When the Cd-La-Gd-Pd compound Cd$_{4}$La$_{3}$GdPd$_{8}$ (space group R$\bar{3}$m) is calculated with DFT (PBEsol) (remark: doubtful: the cell and its end members may not have kept one structure), the formation energy referenced to the R$\bar{3}$m phases of CdLaPd$_{2}$ and CdGdPd$_{2}$ is 10.92 meV per atom.